Computed values

1. ZnMgO2 (R-3m), under biaxial strain of -1.5% in the (0001) plane, other dimensions fixed: DFT (PBE) lowest Γ-point phonon frequency excluding acoustic modes (imaginary reported as negative) 169.8 cm-1
2. wurtzite GaSb (P6_3mc), -1.5% axial strain in the [0001] direction: DFT (PBE) lowest Γ-point phonon frequency excluding acoustic modes (imaginary reported as negative) 34.36 cm-1
3. CdSiCS (P3m1), -1.5% uniaxial strain along [0001], other dimensions held: DFT (PBE) lowest Γ-point phonon frequency excluding acoustic modes (imaginary reported as negative) 78.27 cm-1
4. SnZrSe3Te, two-dimensional structure, in-plane εxx = εyy = +3%: PET-OMAD-S (machine-learned potential) lowest Γ-point phonon frequency excluding acoustic modes (imaginary reported as negative) 39.50 cm-1
5. SiGe7 (P-43m), under biaxial strain of +2% in the (110) plane, other dimensions fixed: GFN1-xTB (tight binding) lowest Γ-point phonon frequency excluding acoustic modes (imaginary reported as negative) 68.18 cm-1
6. ZnCdTe2 (P3m1), under biaxial strain of -0.75% in the (0001) plane: PBEsol+D3 lowest Γ-point phonon frequency excluding acoustic modes (imaginary reported as negative) 19.58 cm-1
7. Al3P2Sb (P3m1): DFT (PBE) lowest Γ-point phonon frequency excluding acoustic modes (imaginary reported as negative) 62.54 cm-1
8. Pt2Pd (P-3m1): EAM (force field) lowest Γ-point phonon frequency excluding acoustic modes (imaginary reported as negative) 65.49 cm-1
9. PdNi3 (Fm-3m), P = 4 GPa: MEAM (force field) lowest Γ-point phonon frequency excluding acoustic modes (imaginary reported as negative) 224.1 cm-1
10. In2SbCl (Pmn2_1): DFT (PBEsol) lowest Γ-point phonon frequency excluding acoustic modes (imaginary reported as negative) 11.36 cm-1
11. ZnCdCl4 (I-4): PET-MAD-S 1.6 (machine-learned potential) lowest Γ-point phonon frequency excluding acoustic modes (imaginary reported as negative) 54.85 cm-1
12. InGaN2 (P-4m2), +0.5% biaxial strain in the (001) plane: GFN1-xTB (tight binding) lowest Γ-point phonon frequency excluding acoustic modes (imaginary reported as negative) 103.2 cm-1